| formula | space group | method | result | measured |
|---|---|---|---|---|
| Ca₄TlPbN₂ | Amm2 | r²SCAN | E_form -0.84 eV/atom | - |
| Cd₅TeS₄ | P3m1 | HSE | computed direct band gap 0.56 eV; computed band gap in the presence of spin-orbit coupling 0.25 eV; computed smallest same-k valence-to-conduction gap with SOC 0.25 eV | CdS0.8Te0.2 (alloy, wurtzite, P63mc): optical gap = 2.0 eV (film, direct allowed transition, optical transmission) |
| Ag₂ZnGa | P4/mmm | r²SCAN | DOS at the Fermi level 0.23 per eV per atom | - |
| PdPu₂N₂ | I4/mmm | r²SCAN | cell volume per atom 15.9 Å3/atom | - |
| C10H12N2O3S | P-1 | r2SCAN with spin–orbit coupling | SOC-induced valence-band spin splitting 0.00 meV; linear-in-k valence-band spin-splitting parameter 0.00 eV Å; conduction-electron spin splitting 0.00 meV; conduction-band spin-splitting coefficient α 0.00 eV Å | - |
| Sr₃Ru₄Ge₄ | I4̄3m | r²SCAN | Ru 4d PDOS per atom integrated over occupied states 7.6; occupied Ru 4d band center relative to the Fermi level -2.21 eV; Ge 4s PDOS per atom integrated over occupied states 1.5; occupied Ge 4s band center relative to the Fermi level -8.93 eV; Ge 4p PDOS per atom integrated over occupied states 3.1; occupied Ge 4p band center relative to the Fermi level -2.91 eV | - |
| Zr₄AlSnN₂ | P6̄m2 | r²SCAN | elastic constant C11 262 GPa; elastic constant C12 81.7 GPa; elastic constant C13 104 GPa; elastic constant C33 258 GPa; elastic constant C44 107 GPa | - |
| CaTiNbIr₂ | I4̄m2 | r²SCAN | cell volume per atom 20.0 Å3/atom | - |